First-principles data

| Crystal | Case | Theory | Remark | Result |
|---|---|---|---|---|
| gas-phase reaction TaI5 + H2 → TaHI4 + HI | - | ωB97M(2)//PBE0-D3(BJ) | not checked against measurements; the saddle lies below the separated products | activation enthalpy at 298 K (one step, from separated reactants) 95.4 kJ/mol |
| the gas-phase ligand exchange Ru(C2H5)Cp(CO)2 + Al(CH3)2Cl → RuCpCl(CO)2 + Al(C2H5)(CH3)2 | - | PBE0-D3(BJ)//ωB97X-D3(BJ) | not checked against measurements | activation enthalpy at 298 K (from separated reactants, singlet path) 118.6 kJ/mol |
| gas-phase reaction SnMe4 + H2S → SnMe3(SH) + CH4 | - | CCSD(T)//PBE0-D3(BJ) | not checked against measurements; the barrier from the reactants' complex may be much higher | activation enthalpy at 298 K (one step, from separated reactants) 156.4 kJ/mol |
| gas-phase reaction HCl + Si(CH3)(OSiH3)3 → CH4 + SiCl(OSiH3)3 | second reactant: a molecular model of a methyl; surface modeled: a low-k organosilicate | PBE0-D3(BJ)//ωB97X-D3(BJ) | not checked against measurements | activation enthalpy at 298 K (from separated reactants, singlet path) 144.8 kJ/mol |